Calculated properties

According to SevenNet-0 (machine-learned potential), Ni<sub>4</sub>CoSn [C2/m] has a lowest optical phonon at the zone centre (negative if imaginary) of 117.9 cm⁻¹. According to MACE-MPA-0 (machine-learned potential), Au<sub>2</sub>TeS [Cmc2<sub>1</sub>] has a lowest optical phonon at the zone centre (negative if imaginary) of 19.96 cm⁻¹. At the hybrid DFT (HSE06) level, LaAu<sub>4</sub>Al<sub>3</sub> [P4/mmm] shows a lowest optical phonon at the zone centre (negative if imaginary) of 42.46 cm⁻¹. At the rVV10 level, CoPt<sub>5</sub>Zn<sub>4</sub> [P4/mmm] shows a lowest optical phonon at the zone centre (negative if imaginary) of 37.31 cm⁻¹. According to rigid-ion Morse (force field), BaCaSn2O6 [R32] has a lowest optical phonon at the zone centre (negative if imaginary) of -69.69 cm⁻¹. At the hybrid DFT (HSE06) level, MoIrAu [P2<sub>1</sub>/m] shows a lowest optical phonon at the zone centre (negative if imaginary) of 78.31 cm⁻¹. According to SevenNet-l3i5 (machine-learned potential), Zr<sub>3</sub>AlO [Cmcm] has a lowest optical phonon at the zone centre (negative if imaginary) of 89.44 cm⁻¹. According to SOGGA, SrMg2La [Fm-3m] has a lowest optical phonon at the zone centre (negative if imaginary) of 110.2 cm⁻¹. According to EAM (force field), Co<sub>7</sub>Ni<sub>5</sub> [Pmm2] has a lowest optical phonon at the zone centre (negative if imaginary) of 87.35 cm⁻¹. According to DFT (PBEsol), RhIn<sub>2</sub> [Fm-3m] has a lowest optical phonon at the zone centre (negative if imaginary) of 144.6 cm⁻¹. At the MACE-MPA-0 (machine-learned potential) level, In<sub>3</sub>GaSb<sub>4</sub> [R-3m] shows a lowest optical phonon at the zone centre (negative if imaginary) of 41.04 cm⁻¹. According to DFT (PBEsol), Ca<sub>2</sub>HfO<sub>4</sub> [I4/mmm] has a lowest optical phonon at the zone centre (negative if imaginary) of -132.6 cm⁻¹.